Simulation summary

cadmium carbodiimide (I-42d) / HSE (remark: without LO-TO splitting) / maximum zone-center phonon frequency (no LO-TO splitting): 2100 cm⁻¹
HfMnPdRh (F-43m) / HSE (remark: without LO-TO splitting) / maximum zone-center phonon frequency (no LO-TO splitting): 199 cm⁻¹
ScAl2CNO (R-3m), -3% uniaxial strain along [11-20] / r²SCAN (remark: without LO-TO splitting) / maximum zone-center phonon frequency (no LO-TO splitting): 744 cm⁻¹
Ir2RuW (Ama2) / GGA-PBEsol (remark: without LO-TO splitting) / maximum zone-center phonon frequency (no LO-TO splitting): 248 cm⁻¹
In3GaN3Sb (R3m) / r²SCAN (remark: without LO-TO splitting) / maximum zone-center phonon frequency (no LO-TO splitting): 617 cm⁻¹
RuMoTaTi (P4mm) / SevenNet-l3i5 (machine-learned potential) (remark: without LO-TO splitting) / maximum zone-center phonon frequency (no LO-TO splitting): 266 cm⁻¹
CuRhMoW (Pmmm) / r²SCAN (remark: without LO-TO splitting) / maximum zone-center phonon frequency (no LO-TO splitting): 234 cm⁻¹
Ga2In2N3As (Pmm2), +2.4% (010) biaxial strain / GFN1-xTB (tight binding) (remark: without LO-TO splitting) / maximum zone-center phonon frequency (no LO-TO splitting): 425 cm⁻¹
Y3ScO (Pm-3m) / MACE-MPA-0 (machine-learned potential) (remark: without LO-TO splitting) / maximum zone-center phonon frequency (no LO-TO splitting): 299 cm⁻¹
Sn3CoRe2 (Cmmm) / GGA-PBEsol (remark: without LO-TO splitting) / maximum zone-center phonon frequency (no LO-TO splitting): 226 cm⁻¹
Mo2SSe2Te (R3m), +2.4% biaxial (0001) strain at constant perpendicular cell length / MACE-MPA-0+D3(BJ) (machine-learned potential) (remark: without LO-TO splitting) / maximum zone-center phonon frequency (no LO-TO splitting): 381 cm⁻¹
Ag2PbSe2 (P-3m1) / vdW-DF2 (remark: without LO-TO splitting) / maximum zone-center phonon frequency (no LO-TO splitting): 138 cm⁻¹
AgAuSr2 (P4/mmm) / HISS (remark: without LO-TO splitting) / maximum zone-center phonon frequency (no LO-TO splitting): 120 cm⁻¹
OsBeGe (I4mm) / r²SCAN (remark: without LO-TO splitting) / maximum zone-center phonon frequency (no LO-TO splitting): 487 cm⁻¹
Mg2STe (P3m1), pressure: 4 GPa / r²SCAN (remark: without LO-TO splitting) / maximum zone-center phonon frequency (no LO-TO splitting): 384 cm⁻¹
aluminum orthoniobate (Cmmm), uniaxial [100] strain of +1.5% / GGA-PBEsol (remark: without LO-TO splitting) / maximum zone-center phonon frequency (no LO-TO splitting): 795 cm⁻¹